Calculated properties

Crystal & Space group & Method & Remark & net magnetization [Bohr magnetons per atom] \\
\hline
Al$_2$Ge$_2$O$_7$ & No. 15 & r²SCAN & - & 0.00 \\
BiIn$_{31}$N$_{32}$ & No. 221 & r2SCANh & - & 0.00 \\
Ag$_{16}$Ta$_{15}$ReO$_{48}$ & No. 148 & r²SCAN & - & 0.00 \\
YZr4N5 & I4/m & r²SCAN & - & 0.00 \\
Sr$_7$Cu$_8$MgO$_{16}$ & No. 12 & HSEsol & - & 0.00 \\
B2 TiBe & - & GGA-PBEsol & - & 0.00 \\
Hf$_3$P$_2$ & No. 62 & r²SCAN & - & 0.00 \\
AuAl$_{31}$ & No. 221 & r²SCAN & - & 0.00 \\
CaNi$_2$Cu$_3$ & No. 191 & r²SCAN & - & 0.00 \\
K2MgHfO4 & P2/m & r²SCAN & - & 0.00 \\
MoGe63 & P-43m & r²SCAN & - & 0.00 \\
Mg$_3$HgS$_4$ & No. 215 & r2SCAN+rVV10 & - & 0.00 \\
PbHgS & P21/m & r2SCANh & - & 0.00 \\
HgGeS & No. 59 & r2SCAN+rVV10 & - & 0.00 \\
B20 PtAl & - & r²SCAN & - & 0.00 \\
Sr$_6$BeSi$_6$O$_{18}$ & No. 1 & r²SCAN & - & 0.00 \\
CdTe & No. 180 & r2SCAN+rVV10 & - & 0.00 \\
Pd$_3$TlH & No. 221 & r²SCAN & - & 0.00 \\
Sc$_2$Ge$_2$O$_7$ & No. 2 & r²SCAN & - & 0.00 \\
RbPt$_5$Ge$_3$ & No. 63 & r²SCAN & - & 0.00 \\
CsDyMgTe$_3$ & No. 63 & r2SCAN+rVV10 & 4f moments left out & 0.00 \\
BaBi$_2$O$_4$ & No. 15 & r²SCAN & - & 0.00 \\
Ti$_6$PtZn & No. 200 & r²SCAN & - & 0.00 \\
SrLa$_4$Pt$_4$ & No. 87 & r²SCAN & - & 0.00 \\